{"compound": "HfS7SeSn3", "space_group": "R3m, no. 160", "system": "-1.6% biaxial strain parallel to (0001)", "method": "r2SCAN", "hole mass (harmonic mean over directions) [m_e]": 0.858, "energy relative to the unstrained cell [meV/atom]": 4.162, "mean in-plane stress, positive in tension [GPa]": -1.708}
{"compound": "B2GeMgO6", "space_group": "R-3, no. 148", "system": "P = 4 GPa", "method": "PBEsol", "theoretical smallest direct gap [eV]": 4.762}
{"compound": "LaCuO3 (lanthanum copper oxide)", "space_group": "R-3c, no. 167", "system": "+2% strain along the [11-20] axis, no transverse cell relaxation", "method": "PBEsol", "theoretical band gap [eV]": 0.00}
{"compound": "Na2CuTlF6 (sodium copper thallium fluoride)", "space_group": "Fm-3m, no. 225", "method": "MACE-MPA-0 (machine-learned potential)", "volume [Å³/atom]": 16.2}